Calculations on Hf5ScMn2Ru4 (I4/mmm) with vdW-DF2 (remark: doubtful: it includes the strain energy of another functional's geometry) yield a mixing enthalpy with respect to P4/mmm Sc3MnRu2 and P4/mmm Hf3MnRu2 of -8.162 meV atom⁻¹.